Computed values

* PdAuO2 (palladium gold oxide) in P2/m, no. 10: HSE06 with spin-orbit coupling ΔEg (smallest vertical gap minus band gap, HSE06 with SOC) 0.47 eV, SOC-induced band gap narrowing (HSE06) 0.09 eV